Calculated properties

RPBE predicts that BAlN2 (010) (Pmn21, #31) (d_slab = 10.1 Å) (remark: doubtful: it includes the strain energy of another functional's geometry) has an E_surf of 5.1 J/m2.
DFT (PBEsol) gives the (11-20) surface of Ga3AlN4 (P3m1) (7.9 Å film) an E_surf of 2.0 J/m2.
DFT-LDA predicts that ordered InP0.8As0.2 (11-20) (R3m, #160) (d_slab = 8.5 Å) (remark: doubtful: it includes the strain energy of another functional's geometry) has an E_surf of 0.7 J/m2.
DFT (PBE) predicts that BaSrHf2O6 (100) (I-42m, #121) (d_slab = 11.6 Å) (remark: doubtful: it includes the strain energy of another functional's geometry) has an E_surf of 1.2 J/m2.
DFT-LDA gives SiWO4 (100) (Cmmm, #65) (d_slab = 9.5 Å) (remark: doubtful: it includes the strain energy of another functional's geometry) an E_surf of 2.1 J/m2.
SevenNet-0 (machine-learned potential) predicts that the (001) face of aluminum tantalate (AlTaO4) (C2/m, #12) (d_slab = 18.6 Å) has an E_surf of 0.7 J/m2.
DFT (PBEsol) predicts that WTaSi4 (100) (Cmmm, #65) (d_slab = 6.9 Å) (remark: doubtful: it includes the strain energy of another functional's geometry) has an E_surf of 2.5 J/m2.
r2SCAN+SOC predicts that Hf2TiC3 (110) (I4/mmm, #139) (d_slab = 11.3 Å) (remark: doubtful: it includes the strain energy of another functional's geometry) has an E_surf of 1.8 J/m2.